Calculated properties

| Compound | System | Method | Remark | per-cell infrared absorption intensity for light polarized normal to the surface [km/mol] |
|---|---|---|---|---|
| amorphous SiO2 slab bearing 4.1 OH per square nanometer of surface | band of the antisymmetric Si-O stretch of OH bonded to Si (one mode per cell) at the reacting site before the step (O)2Hf(NEtMe)2* + H2O → (O)2Hf(NEtMe)(OH)* + HNEtMe (earlier: Hf(NEtMe)4 binds at O-H and loses NEtMe as HNEtMe, then the grafted group loses NEtMe as HNEtMe to another O-H), slab model with a cell area of 1.5 nm² | PBEsol | not checked against measurements; one small patch, and a learned potential made the glass | 2.5 |